Calculations on WTi5C4Si2 [P3m1] with DFT (PBEsol) yield an electronic density of states near the Fermi level (within about 0.4 eV) of 0.306 states/eV per atom.
With CAM-B3LYP, we obtain for neutral interstitial oxygen in Ti2VO5 [No. 15] (32-atom cell) a theoretical maximum gap around the Fermi energy of 3.354 eV, a theoretical energy gap between occupied and unoccupied states of 3.354 eV, a total spin magnetic moment of the cell of 10 μ_B and a maximum spin magnetic moment on a single atom of 2.120 μ_B.
With HSE06 hybrid DFT, we obtain for a neutral Ni vacancy in ScNi2Zn [P4/mmm] (32-atom cell) an electronic density of states near the Fermi level (within about 0.4 eV) of 0.276 states/eV per atom.
Calculations on Al substituting for Mg in MgYZn [P31m] (1 in 9) with PET-OMat-S (machine-learned potential) yield a substitutional energy of -0.52 eV.
Calculations on a two-dimensional crystal of ZrS2Br2 [No. 2] (4 layers) with r²SCAN+D3(BJ)-ATM yield a harmonic mean of the directional hole effective masses of 2.640 m_e.
With r²SCAN+D3(BJ), we obtain for a sheet of MgPt3O8 [R-3m] (1 layer) a work function Φ of 7.60 eV.
Calculations on the (001) surface plane of CdGa2GeO6 [No. 15] (7.9 Å film) with PBEsol+D3(BJ) yield an electron affinity of 5.61 eV.
With DFT (PBEsol), we obtain for a neutral B vacancy in MgB2GeO6 [R-3] (40-atom cell) a total spin magnetic moment of the cell of 3 μ_B and a maximum spin magnetic moment on a single atom of 0.760 μ_B.